Formula; Space group; Case; Theory; VBM depth below vacuum [eV]
perovskite YRuO3(0 0 1) surface; -; 5.1 Å film; hybrid DFT (HSE06); 5.61
calcium aluminum silicon nitride(1 0 0) surface; P21; 4.9 Å film; TASK; 3.03
MgHgTe2(1 0 0) surface; Pmn21; 11.5 Å film; HISS+SOC; 5.80
InGaSSe(1 0 0) surface; Pmn21; 11.7 Å film; HSEsol; 6.31
Ba2CdB2O6; -; film with its surfaces parallel to the (100) planes, about 8 Å thick, with Ca for the outermost Ba; hybrid DFT (HSE06); 6.34
Pb2Sn4S3Se3; P2/m; (110) surface, 10.8 Å film; r2SCAN+rVV10; 4.70
GaAlPAs(11-20) surface; P3m1; 3.9 Å film; TASK; 6.01
InGaNSb(1 0 0) surface; Pmn21; 5.7 Å film; GAM; 4.84